Computed values

the three-pulse thermal ALD process for CoSi with Co(CH2CHCH2)(CO)3 first, SiCl4 second and H2 third on Co- and Si-co-terminated CoSi(100) (doses: 10 Pa for 2 s then 100 Pa for 10 s then 100 Pa for 10 s, with 5 s purges) was studied in a mean-field microkinetic model on rev-vdW-DF2 (worse than guessing on published processes) (remark: this model missed its lab check; growth from the precursor alone may be false; the model has no sink for the precursor's carbon, so any that stays limits growth; self-limited growth, off the film's composition), where its net Co loading per cycle at T = 200 °C equals 6.3 atoms/nm², its net Si loading per cycle at T = 200 °C equals 0.74 atoms/nm², its net Co loading per cycle at T = 300 °C equals 9.6 atoms/nm² and its net Si loading per cycle at T = 300 °C equals 1.8 atoms/nm².

Within a mean-field microkinetic model on optB88-vdW//rev-vdW-DF2 (worse than guessing on published processes), the thermal ALD cycle Co(CO)3(NO) → purge → Si2H6 → purge for CoSi2 on the Si-terminated (111) surface of CoSi2 (doses: 10 Pa for 2 s then 100 Pa for 10 s, with 5 s purges) (remark: this model missed its lab check; the model has no sink for the precursor's carbon, so any that stays limits growth; saturation is unsure, as dense layers rebuild the surface; no growth of CoSi2, with solid Si3N4 favoured; that may be false, as this functional puts deposition too far uphill; not yet steady) is found to have a net Co loading per cycle at T = 300 °C of 0.014 atoms/nm² and a net Si loading per cycle at T = 300 °C of 0.028 atoms/nm².